Within r2SCAN and r2SCAN+rVV10, BiAlTe3 (P21/m) is found to have a highest polar LO phonon frequency of 374 cm⁻¹.
Within r2SCAN and r2SCAN+rVV10, AlPS$_4$ (I222) is found to have a highest polar LO phonon frequency of 600 cm⁻¹.
K2B12H12 (Fm-3) was studied in r²SCAN, where its highest polar LO phonon frequency equals 2581 cm⁻¹.
InS (R3m) was studied in r²SCAN, where its highest polar LO phonon frequency equals 283 cm⁻¹.
ZnCa$_2$AsN (P2$_1$/m) was studied in r²SCAN, where its highest polar LO phonon frequency equals 679 cm⁻¹.
Cu$_3$O$_5$B (P2$_1$/c) was studied in PBEsol+U, where its highest polar LO phonon frequency equals 1305 cm⁻¹.
Within r2SCAN and HSE06, GdMoO4F (P21/c) is found to have a highest polar LO phonon frequency of 993 cm⁻¹.
ordered ZnSe$_{0.5}$S$_{0.5}$ (P3m1) was studied in r²SCAN, where its highest polar LO phonon frequency equals 334 cm⁻¹.
NbAsF$_{10}$ (P$\bar{1}$) was studied in r2SCAN and r2SCAN+rVV10, where its highest polar LO phonon frequency equals 799 cm⁻¹.
Within r²SCAN, AuNa$_2$KO$_2$ (Pnnm) is found to have a highest polar LO phonon frequency of 637 cm⁻¹.
Within r²SCAN, cubic ZnO$_2$ is found to have a highest polar LO phonon frequency of 457 cm⁻¹.
Within r²SCAN, VBiSr$_2$O$_6$ (Cmc2$_1$) is found to have a highest polar LO phonon frequency of 875 cm⁻¹.
RbAuSe$_2$O$_8$ (C2/m) was studied in r²SCAN, where its highest polar LO phonon frequency equals 995 cm⁻¹.
Ni$_3$Cs$_2$Se$_4$ (Fmmm) was studied in r2SCAN and r2SCAN+rVV10, where its highest polar LO phonon frequency equals 302 cm⁻¹.
BaO$_2$ (P2$_1$/c) was studied in r²SCAN, where its highest polar LO phonon frequency equals 886 cm⁻¹.
WMg$_2$AgO$_6$ (P1) was studied in r2SCAN and HSE06, where its highest polar LO phonon frequency equals 818 cm⁻¹.
Within r²SCAN, KYO2 (R-3m) is found to have a highest polar LO phonon frequency of 543 cm⁻¹.
ZrF$_4$ (P2$_1$/c) was studied in r²SCAN, where its highest polar LO phonon frequency equals 665 cm⁻¹.
Within r²SCAN, LaP$_5$ (P2$_1$/m) is found to have a highest polar LO phonon frequency of 473 cm⁻¹.
RbGdS2 (R-3m) was studied in r2SCAN+rVV10 and HSE06, where its highest polar LO phonon frequency equals 293 cm⁻¹.
α-Cu$_3$As$_2$O$_8$ (P2$_1$/c) was studied in r2SCAN and HSE06, where its highest polar LO phonon frequency equals 882 cm⁻¹.
Within r²SCAN, double perovskite MgCa$_2$TeO$_6$ is found to have a highest polar LO phonon frequency of 763 cm⁻¹.
Within r²SCAN, BaSi$_6$N$_8$ (Imm2) is found to have a highest polar LO phonon frequency of 1191 cm⁻¹.
Tb$_2$CoS$_2$O$_{14}$Te$_2$ (P$\bar{1}$) was studied in r2SCAN+U and HSE06, where its highest polar LO phonon frequency equals 1228 cm⁻¹.
Ca$_4$NF$_5$ (Immm) was studied in r²SCAN, where its highest polar LO phonon frequency equals 558 cm⁻¹.
Within r²SCAN, Pb$_3$Li$_{14}$Cs$_2$O$_{14}$ (Immm) is found to have a highest polar LO phonon frequency of 679 cm⁻¹.
Within r²SCAN, Sn$_2$Ag$_3$Si$_3$P$_6$ (I$\bar{4}$3m) is found to have a highest polar LO phonon frequency of 479 cm⁻¹.
Ti$_6$Ba$_2$O$_{13}$ (C2/m) was studied in r2SCAN+U and HSE06, where its highest polar LO phonon frequency equals 899 cm⁻¹.
scheelite-type MoSrO$_4$ (I4$_1$/a) was studied in r²SCAN, where its highest polar LO phonon frequency equals 917 cm⁻¹.
Within r2SCAN and r2SCAN+rVV10, TlSe-type InTlTe$_2$ is found to have a highest polar LO phonon frequency of 172 cm⁻¹.
Pd2P2O7 (C2/c) was studied in r²SCAN, where its highest polar LO phonon frequency equals 1210 cm⁻¹.
Within r²SCAN, Mo$_2$AlLiO$_8$ (P$\bar{1}$) is found to have a highest polar LO phonon frequency of 1031 cm⁻¹.